ordered SnSe1.25S0.75 in #8, (010)-plane biaxial strain: +1%
functional: PET-MAD-S 1.6 (machine-learned potential)
E(ε) − E(0): 1.256 meV per atom
half-trace of the in-plane stress tensor (compression negative): 0.801 GPa

Rb2PtI6 in #225, (001)-plane biaxial strain: -1.5%
functional: PET-MAD-S 1.6+D3(BJ) (machine-learned potential)
E(ε) − E(0): 1.119 meV per atom
half-trace of the in-plane stress tensor (compression negative): -0.331 GPa